[r2SCAN meta-GGA] CeEr3S6 (space group P2_1/m): net moment without the 4f moments of Er = 1 μB per formula unit, magnetisation without the 4f moments of Er = 0.050 T